Relaxed structures from a DFT study of Ta on Al's site near the interface of amorphous Al2O3 on amorphous InGaZnO4

They can include metastable forms and reference structures, such as a clean host or a free molecule. Learned potentials proposed many of the starting structures, and made any amorphous part.

A periodic cell (Al51Ga20In20O158TaZn20, charge +1, net moment 1 μB), relaxed in HSE06:
270
Lattice="11 0 0 0 11 0 0 0 25.6374" pbc="T T T"
O 0.31 9.996 0.183
In 2.645 3.994 0.476
Zn 3.41 0.668 0.685
O 6.954 6.437 0.683
Zn 6.188 10.457 0.849
O 5.428 8.581 0.902
In 9.508 9.033 1.044
O 3.982 5.543 1.06
In 3.552 7.651 1.128
O 1.445 7.796 1.095
O 5.875 3.193 1.176
O 9.176 4.411 1.186
Ga 5.755 5.119 1.245
In 0.151 6.152 1.254
O 10.815 1.164 1.536
Zn 10.732 3.102 1.454
O 2.983 2.302 1.698
O 3.243 9.982 1.663
Zn 1.411 9.716 1.813
O 0.953 4.427 2.212
O 9.658 7.277 2.422
O 5.668 0.241 2.502
O 8.739 10.271 2.521
Ga 5.973 2.064 2.601
Zn 8.402 5.518 2.788
Ga 10.21 0.257 3.005
O 6.345 5.461 3.025
O 4.237 7.674 3.128
O 7.593 1.809 3.377
O 0.307 9.686 3.398
Ga 2.865 2.061 3.518
O 1.056 6.681 3.61
In 4.16 9.882 3.575
O 4.71 2.605 3.893
Ga 10.68 7.887 3.898
Ga 1.34 4.839 4.005
In 7.324 10.788 4.119
O 2.803 0.381 4.184
Zn 4.996 4.64 4.19
O 9.28 4.556 4.245
Zn 2.838 7.103 4.328
In 5.995 7.31 4.336
Zn 8.855 2.712 4.394
O 10.29 1.292 4.486
O 1.674 3.023 4.511
O 5.914 9.353 4.534
O 3.196 5.176 4.609
Zn 1.466 10.173 4.997
O 7.855 6.939 5.114
O 2.87 8.841 5.147
O 6.21 4.079 5.615
O 8.662 10.067 5.554
Ga 5.517 2.375 5.67
O 10.623 8.141 5.675
O 6.538 0.915 5.823
Zn 0.133 3.057 5.854
O 0.838 4.992 5.907
In 8.284 5.069 6.004
O 5 6.81 6.155
In 9.79 0.519 6.437
O 9.3 2.694 6.495
In 2.719 4.123 6.488
O 3.949 2.329 6.633
In 8.658 8.245 6.611
Zn 0.3 6.635 6.761
O 0.855 10.787 6.771
In 3.879 8.351 6.927
Zn 2.585 0.963 7.18
O 4.192 10.437 7.291
O 1.333 2.654 7.367
O 9.448 6.362 7.408
Zn 5.648 5.465 7.472
O 1.744 7.746 7.638
In 6.401 10.852 7.611
O 7.431 4.557 7.845
O 7.096 8.882 7.871
Ga 0.854 9.359 7.981
O 8.501 0.519 8.104
O 4.014 4.505 8.055
In 8.085 2.623 8.382
O 6.077 1.917 8.55
Ga 4.389 2.734 8.615
O 10.161 9.104 8.689
Zn 8.616 5.562 9.043
O 4.214 8.369 9.031
O 3.307 1.209 9.137
In 0.375 3.086 9.17
Ga 3.92 10.271 9.173
O 5.935 6.18 9.34
O 2.017 9.808 9.39
O 9.462 3.768 9.54
Zn 2.325 7.63 9.599
O 0.001 1.127 9.703
In 6.313 8.206 9.684
O 5.7 10.449 9.805
In 9.373 10.927 9.955
O 1.898 3.971 10.123
Ga 10.051 7.929 10.192
Zn 1.705 0.488 10.263
O 8.4 7.069 10.269
O 4.634 3.434 10.431
Ga 4.768 5.306 10.425
O 0.567 6.959 10.43
Zn 6.154 1.289 10.523
O 8.089 1.499 10.564
O 3.277 6.442 10.806
Ga 3.018 3.016 11.319
O 9.804 9.405 11.34
In 9.17 2.801 11.732
In 1.359 5.408 11.657
O 2.242 1.44 11.801
O 3.409 9.366 11.892
Zn 7.61 6.268 11.978
Ga 4.275 7.544 12.013
O 5.929 8.517 11.954
O 10.953 3.733 12.097
O 5.508 5.96 12.078
O 5.271 1.254 12.234
O 8.163 4.503 12.415
Zn 5.029 10.361 12.386
O 2.926 4.27 12.614
O 10.177 1.163 12.86
Ga 1 1.286 13.137
Ga 9.83 8.923 13.12
O 8.335 7.742 13.231
O 0.578 8.243 13.45
Ga 2.307 9.099 13.356
Zn 4.444 4.942 13.477
O 3.297 7.329 13.53
Ga 5.974 2.04 13.698
O 0.642 5.568 13.681
O 7.827 2.18 13.803
Ga 6.726 8.438 13.759
Al 0.004 3.969 13.854
O 1.536 10.736 13.945
O 5.926 3.836 14.057
Al 7.798 4.049 14.079
O 6.279 10.186 14.062
O 1.036 2.643 14.348
O 9.516 9.915 14.612
Al 0.684 6.949 14.678
In 9.323 1.036 14.819
O 9.518 3.853 14.839
O 7.511 5.553 15.066
O 3.135 9.213 15.118
O 5.785 7.597 15.217
Al 3.688 7.494 15.333
O 5.347 1.437 15.37
O 4.18 5.69 15.379
O 10.242 7.204 15.632
Al 1.968 10.412 15.676
Al 6.209 10.917 15.659
Al 5.876 5.655 15.844
O 2.019 6.745 15.764
O 3.101 3.386 15.853
Al 1.421 2.526 16.108
Al 2.527 5.037 16.113
Al 8.683 6.462 16.07
Al 9.859 8.941 16.065
O 7.842 0.276 16.231
O 2.247 0.988 16.294
O 10.562 1.862 16.43
Al 4.623 2.736 16.411
O 0.736 4.252 16.435
O 8.224 8.213 16.373
O 0.491 9.63 16.379
Al 9.889 3.563 16.675
O 5.777 4.067 16.8
O 5.57 9.745 16.793
Al 6.538 8.196 16.908
O 8.114 2.766 17.202
O 8.968 5.111 17.212
O 4.012 7.665 17.277
O 6.691 6.362 17.367
Al 7.335 4.272 17.599
O 2.741 10.137 17.672
Al 7.927 1.125 17.77
Al 4.218 9.31 17.819
O 4.3 1.867 17.899
O 2.645 5.205 17.871
Al 2.635 1.007 18.126
O 1.558 2.504 18.102
Al 1.001 9.536 18.082
Al 2.79 6.869 18.31
O 10.302 3.453 18.546
Al 1.178 4.293 18.463
O 10.21 9.036 18.546
O 1.41 7.907 18.563
O 6.517 0.515 18.677
O 9.353 0.774 18.741
Al 10.916 1.761 18.685
O 6.775 8.468 18.693
O 0.886 0.151 18.841
O 0.151 5.698 18.913
Al 7.245 6.764 19.115
Al 9.498 5.002 19.228
O 7.493 4.654 19.318
O 8.97 6.779 19.337
Al 10.727 7.39 19.268
Al 5.088 1.431 19.425
O 4.586 9.328 19.602
Al 9.513 10.259 19.627
Al 6.426 9.918 19.774
O 3.367 0.805 19.869
O 3.547 6.72 19.9
O 1.978 4.211 20.239
O 5.986 6.343 20.306
O 5.904 2.76 20.4
O 0.474 1.863 20.474
O 8.03 10.155 20.5
Al 1.004 0.144 20.712
Al 6.145 4.577 20.664
Al 4.897 7.744 20.65
O 2.092 9.686 20.843
O 5.584 0.277 20.905
O 9.77 4.718 21.007
Al 3.028 5.43 20.978
O 0.141 7.421 20.988
O 10.479 10.31 21.047
Al 3.763 10.396 20.956
Al 1.404 2.989 21.378
O 6.277 8.709 21.376
Al 6.564 1.613 21.664
O 4.445 4.586 21.728
Al 1.69 8.11 21.738
Al 0.217 5.713 21.769
O 3.725 8.219 21.965
O 8.221 2.174 22.118
O 7.156 4.719 22.143
O 1.971 6.295 22.06
Al 7.649 9.508 22.102
Al 8.758 3.902 22.168
O 2.761 2.36 22.38
O 1.026 0.367 22.525
O 0.682 4.014 22.552
Al 10.643 10.174 22.821
O 3.83 10.877 22.783
Al 4.171 3.248 22.882
O 9.133 9.007 22.928
O 7.15 0.066 23.008
O 5.554 2.091 23.086
Al 2.448 0.851 23.298
O 10.439 6.024 23.307
O 0.771 8.78 23.256
Al 5.392 0.017 23.642
Al 6.655 5.641 23.558
Al 4.213 8.126 23.611
Al 8.427 1.231 23.679
Al 9.554 7.434 23.692
O 9.276 3.872 23.861
O 7.844 6.934 23.875
O 5.33 6.76 24.007
O 5.544 9.257 24.019
O 9.94 0.429 24.051
Al 0.046 4.277 24.153
O 4.075 3.352 24.644
O 6.585 4.356 24.776
O 2.909 8.207 24.751
O 2.033 0.8 24.969
O 7.613 2.007 25.049
Al 5.764 2.6 25.025
Al 1.097 8.454 24.999
O 0.208 2.738 25.183
Ta 6.605 7.927 25.241
O 5.218 0.764 25.282
O 1.125 5.175 25.278
O 10.321 7.66 25.299
Al 0.251 0.906 25.373
Ga 8.268 3.743 25.389
O 7.77 9.377 25.612

A periodic cell (Al52Ga20In20O158Zn20), relaxed in r2SCAN:
270
Lattice="11 0 0 0 11 0 0 0 25.6374" pbc="T T T"
O 7.682 9.187 0.093
O 0.316 10.021 0.215
O 5.318 8.52 0.409
In 2.614 3.959 0.464
Zn 3.474 0.665 0.656
Zn 6.156 10.243 0.747
O 7.069 6.383 0.965
In 3.622 7.618 1.006
In 9.448 9.059 1.002
O 3.947 5.492 1.139
O 1.523 7.81 1.092
O 5.877 3.209 1.205
O 9.242 4.451 1.161
In 0.17 6.198 1.247
Ga 5.742 5.155 1.313
Zn 10.723 3.134 1.452
O 10.831 1.212 1.558
O 2.994 2.273 1.717
O 3.266 10.047 1.705
Zn 1.45 9.695 1.797
O 0.958 4.439 2.219
O 9.682 7.333 2.44
O 5.742 0.156 2.46
Ga 5.978 1.999 2.55
Zn 8.313 5.686 2.57
O 8.809 10.274 2.595
Ga 10.275 0.264 3.01
O 4.309 7.725 3.058
O 6.271 5.423 3.158
O 7.574 1.808 3.409
O 0.374 9.713 3.426
Ga 2.879 2.033 3.52
O 1.062 6.704 3.621
In 4.205 9.897 3.572
O 4.734 2.55 3.892
Ga 10.689 7.927 3.901
Ga 1.341 4.854 3.991
O 9.21 4.651 4.122
In 7.34 10.757 4.088
Zn 8.918 2.812 4.165
Zn 4.943 4.584 4.217
Zn 2.876 7.123 4.194
O 2.863 0.4 4.315
In 6.005 7.282 4.325
O 10.301 1.364 4.47
O 1.708 3.027 4.524
O 3.178 5.204 4.615
O 5.923 9.34 4.63
Zn 1.506 10.151 5.003
O 2.889 8.809 5.126
O 7.855 6.964 5.178
O 8.681 10.067 5.568
Ga 5.528 2.34 5.654
O 6.156 4.068 5.689
O 10.655 8.163 5.693
O 6.565 0.895 5.83
Zn 0.13 3.026 5.807
O 0.799 4.97 5.888
In 8.281 5.046 5.955
O 5.007 6.777 6.163
In 9.765 0.572 6.401
O 9.308 2.744 6.499
In 2.708 4.111 6.467
O 3.953 2.313 6.635
In 8.686 8.252 6.645
Zn 0.311 6.621 6.727
O 0.839 10.792 6.752
In 3.889 8.323 6.903
Zn 2.594 0.935 7.111
O 1.325 2.626 7.341
O 4.165 10.426 7.28
Zn 5.651 5.414 7.438
O 9.479 6.344 7.413
O 1.742 7.731 7.621
In 6.388 10.835 7.601
O 7.449 4.566 7.84
O 7.107 8.881 7.903
Ga 0.834 9.343 7.934
O 8.499 0.524 8.089
O 3.987 4.503 8.065
In 8.075 2.628 8.37
O 6.064 1.911 8.539
Ga 4.366 2.717 8.594
O 10.132 9.083 8.638
Zn 8.626 5.558 9.032
O 4.198 8.361 9.03
O 3.285 1.19 9.124
In 0.375 3.082 9.148
Ga 3.896 10.263 9.168
O 5.915 6.157 9.313
O 1.979 9.787 9.369
O 9.461 3.765 9.55
Zn 2.309 7.625 9.58
O 10.989 1.111 9.657
In 6.297 8.184 9.694
O 5.685 10.454 9.796
In 9.353 10.925 9.94
O 1.914 3.946 10.111
Zn 1.685 0.47 10.243
O 8.379 7.066 10.247
Ga 10.038 7.91 10.15
O 4.64 3.405 10.419
Ga 4.744 5.285 10.397
O 0.549 6.936 10.388
Zn 6.114 1.306 10.513
O 8.056 1.492 10.544
O 3.25 6.428 10.788
Ga 3.026 2.981 11.323
O 9.812 9.395 11.295
In 1.356 5.391 11.646
In 9.16 2.785 11.726
O 2.231 1.405 11.784
O 5.916 8.521 11.931
O 3.388 9.362 11.868
Zn 7.583 6.267 11.969
Ga 4.262 7.534 11.997
O 10.962 3.703 12.086
O 5.494 5.952 12.051
O 5.22 1.257 12.218
O 8.159 4.51 12.384
Zn 5.007 10.357 12.375
O 2.933 4.25 12.609
O 10.164 1.123 12.814
Ga 0.985 1.254 13.128
Ga 9.828 8.922 13.083
O 8.323 7.752 13.179
O 0.565 8.223 13.424
Ga 2.294 9.092 13.354
Zn 4.431 4.953 13.488
O 3.293 7.309 13.514
Ga 5.95 2.039 13.682
O 7.811 2.169 13.749
O 0.62 5.557 13.659
Ga 6.723 8.444 13.756
Al 0.008 3.948 13.855
O 5.921 3.837 14.024
O 6.265 10.2 14.037
O 1.52 10.719 13.958
Al 7.789 4.056 14.055
O 1.046 2.617 14.33
O 9.511 9.919 14.564
Al 0.657 6.933 14.672
In 9.309 1.043 14.811
O 9.502 3.809 14.81
O 7.503 5.572 15.022
O 3.124 9.2 15.104
O 5.766 7.614 15.197
Al 3.686 7.489 15.337
O 5.343 1.448 15.365
O 4.187 5.686 15.384
O 10.218 7.195 15.625
O 2.01 6.735 15.734
Al 1.97 10.398 15.711
Al 6.193 10.92 15.651
O 3.105 3.385 15.854
Al 5.887 5.661 15.856
Al 9.842 8.951 16.026
Al 1.423 2.511 16.107
Al 2.513 5.032 16.118
Al 8.641 6.465 16.095
O 7.835 0.242 16.229
O 2.264 0.986 16.299
O 8.206 8.247 16.305
O 10.566 1.844 16.406
Al 4.62 2.731 16.437
O 0.725 4.239 16.387
O 0.454 9.646 16.392
Al 9.89 3.542 16.671
O 5.793 4.068 16.802
O 5.527 9.754 16.771
Al 6.54 8.237 16.891
O 8.114 2.705 17.189
O 8.943 5.072 17.18
O 6.729 6.405 17.335
O 4 7.656 17.287
Al 7.349 4.201 17.631
O 2.719 10.116 17.653
Al 7.924 1.071 17.796
Al 4.208 9.307 17.848
O 4.308 1.86 17.923
O 2.632 5.207 17.873
O 1.552 2.509 18.108
Al 0.953 9.547 18.111
Al 2.63 0.996 18.159
Al 2.771 6.872 18.338
O 10.293 3.436 18.544
Al 1.176 4.292 18.5
O 1.382 7.907 18.525
O 6.837 8.526 18.647
O 10.187 9.054 18.623
O 6.514 0.478 18.707
Al 10.907 1.746 18.741
O 9.346 0.739 18.783
O 0.912 0.167 18.863
O 0.126 5.699 18.858
Al 7.234 6.827 19.117
Al 9.487 4.995 19.239
O 7.538 4.59 19.334
O 8.957 6.774 19.322
Al 10.724 7.389 19.28
Al 5.092 1.393 19.468
O 4.59 9.297 19.61
Al 9.421 10.231 19.739
Al 6.449 9.866 19.849
O 3.381 0.767 19.888
O 3.463 6.747 19.956
O 5.904 6.277 20.164
O 1.948 4.234 20.265
O 5.924 2.728 20.414
O 0.467 1.866 20.504
Al 6.153 4.558 20.665
Al 4.871 7.705 20.678
O 7.978 10.2 20.677
Al 0.996 0.131 20.758
O 2.089 9.678 20.871
O 5.578 0.23 20.968
O 9.807 4.761 21.009
Al 3.007 5.437 21.04
O 0.191 7.41 20.984
Al 3.774 10.348 21.026
O 10.475 10.301 21.085
O 6.359 8.54 21.249
Al 1.381 3.003 21.413
Al 6.648 1.585 21.679
O 4.444 4.581 21.726
Al 0.219 5.755 21.82
Al 1.726 8.125 21.812
O 3.792 8.289 22.023
O 8.271 2.287 22.088
O 7.167 4.824 22.14
Al 8.769 4 22.185
O 1.982 6.307 22.152
O 2.747 2.38 22.395
Al 7.399 9.48 22.372
O 1.002 0.377 22.563
O 0.682 4.046 22.584
O 3.816 10.922 22.83
Al 4.173 3.252 22.893
Al 10.568 10.173 22.859
O 7.223 0.266 23.005
O 9.049 9.023 23.024
O 5.566 2.122 23.078
Al 2.432 0.868 23.323
O 10.37 6.04 23.324
O 0.726 8.799 23.263
Al 5.433 0.132 23.603
Al 6.627 5.705 23.588
O 5.839 9.393 23.619
Al 8.492 1.381 23.689
Al 4.423 8.261 23.703
Al 9.486 7.45 23.786
O 9.302 3.832 23.884
O 9.953 0.489 24.1
O 5.348 6.783 24.057
O 7.844 6.884 24.1
Al 0.052 4.31 24.184
O 4.068 3.336 24.66
O 2.93 8.331 24.674
O 6.557 4.382 24.775
O 2.049 0.81 25.002
Al 5.783 2.624 25.048
Al 1.138 8.49 24.985
O 7.634 2.08 25.084
O 0.314 2.779 25.216
O 5.244 0.776 25.292
O 1.147 5.232 25.272
O 10.385 7.662 25.333
Al 0.277 0.922 25.396
Ga 8.241 3.841 25.396
Al 6.736 7.683 25.374
